First-principles data

Q: What does HSE06-D3(BJ)//r2SCAN+rVV10 give for the reaction O-[C6H12BO2]* + Hf(NMe2)4 → O-Hf(NMe2)3* + [C6H12BO2]NMe2 (Hf(NMe2)4 = tetrakis(dimethylamido)hafnium) at a full inhibitor layer of pinacolborane (bound by HBpin + H* → BC6H12O2* + H2; 3.3 per nm²), less one molecule per cell, on amorphous HfO2 with 6.7 OH per nm² (1.19 nm² cell) (remark: not checked against measurements; one patch of a glass that a learned potential made)?
A: The ΔEr for forming the adsorbed products from the non-interacting reactants is 0.19 eV and the ΔE_rxn (separated reactants → separated products) is -0.16 eV.

Task: estimate the optB88-vdW//r2SCAN+rVV10 result for the reaction O-[C10H23Si]* + HfCp(NMe2)3 → O-Hf(C5H5)(NMe2)2* + [C10H23Si]NMe2 (HfCp(NMe2)3 = (cyclopentadienyl)tris(dimethylamido)hafnium) at a full inhibitor layer of (dimethylamino)dimethyl(octyl)silane (bound by SiMe2(nOct)(NMe2) + H* → SiC10H23* + C2H7N; 2.8 per nm²) on amorphous SiO2 with 4.1 OH per nm² (1.45 nm² cell) (remark: not checked against measurements; a spectator ligand has slipped on or left its metal; one patch of a glass that a learned potential made; the slab has a lower form).
Answer: ΔEr for forming the adsorbed products from the non-interacting reactants 1.93 eV

Q: What does optB88-vdW//r2SCAN+rVV10 give for the reaction [C2H2N3]* + Mo(CO)6 → [C2H2N3]Mo(CO)5* + CO at a full inhibitor layer of 1,2,4-triazole (bound by triazole → C2H2N3* + ½ H2; 5.6 per nm²) on bare TiN(100) (1.78 nm² cell) (remark: not checked against measurements)?
A: The ΔEr for forming the adsorbed products from the non-interacting reactants is -0.38 eV and the ΔE_rxn (separated reactants → separated products) is -0.11 eV.

Q: What does r2SCAN+rVV10 give for the reaction MoO2Cl2 → MoO2Cl2* (between the inhibitors) at a full inhibitor layer of ethanol (bound by EtOH → C2H5O* + ½ H2; 6.7 per nm²), less one molecule per cell, on bare W(110) (1.48 nm² cell) (remark: not checked against measurements; other bonds change too; the inhibitors move aside, over an unknown barrier; the reference layer relaxed to a lower form)?
A: The ΔEr for forming the adsorbed products from the non-interacting reactants is -4.69 eV.